DFT results

WC2 (R-3m), on the lattice of WB2 by optB88-vdW → D(E) averaged from about 0.2 eV below to about 0.2 eV above EF 0.391 states/eV per atom
GaCoRuTi (F-43m), pressurized to 8 GPa by DFT-PBEsol (remark: without LO-TO splitting) → ω_max(Γ) 275 cm^-1